CuLu (space group Pnma) / r2SCAN+rVV10 / shear modulus of elasticity 31 GPa / elastic modulus 84 GPa
NbAl3Li4O8 (space group P3m1) / r²SCAN / shear modulus of elasticity 98 GPa / elastic modulus 242 GPa